- trigonal CsKTeSe (P3m1, No. 156): PBEsol0 calculated Eg 2.11 eV
- Ti3Pd2PtIn3 (P-62m): TASK calculated Eg 0.00 eV
- rhombohedral Nb2GeSe2 (R-3m, No. 166), -2.4% axial strain in the [1-100] direction: OFR2 calculated Eg 0.00 eV
- monoclinic Cu2ZnSi2 (C2/m, No. 12): HSE06 calculated Eg 0.00 eV
- tetragonal LiInGeSe4 (I-4, No. 82): r2SCAN50 calculated Eg 4.89 eV
- tetragonal Np2Rh2In (P4/mbm, No. 127): PBEsol+SOC calculated Eg 0.00 eV
- perovskite ScVO3: PBEsol+DMFT calculated Eg 0.77 eV
- cubic Sr2ZrTaO6 (Fm-3m, No. 225): HSE06 calculated Eg 0.00 eV
- LiP3O8 (C2/m): HSE06 calculated Eg 6.73 eV
- SnGe3S2TeSe (Cm), at 1 GPa: r²SCAN (remark: doubtful: the gap is so narrow that the bands may be crossed or inverted) calculated Eg 0.09 eV
- hexagonal CaCdPH (P63mc, No. 186): AM05 calculated Eg 1.04 eV
- tetragonal AgCdHgBSe4 (I-4, No. 82), +1% axial strain in the [100] direction: evGW0@r2SCAN calculated Eg 0.72 eV